LuCuSi in P-6m2, #187 by DFT-r2SCAN => density 8.57 g/cm3, decomposition energy ΔEd (compound minus competing phases) 30 meV atom⁻¹, E_coh per atom 4.95 eV per atom, density of states at the Fermi level 0.41 per eV per atom
SrAuSi3 in I4mm, #107 by DFT-r2SCAN => density 6.31 g/cm3, decomposition energy ΔEd (compound minus competing phases) 77 meV atom⁻¹, E_coh per atom 4.22 eV per atom, density of states at the Fermi level 0.24 per eV per atom
perovskite-type AgTiO2F by DFT-HSE06 => calculated lowest direct bandgap 2.71 eV
ordered Cs0.5Na0.5AcO2 in R3m, #160 by DFT-r2SCAN (remark: without LO-TO splitting) => maximum zone-center phonon frequency (no LO-TO splitting) 468 1/cm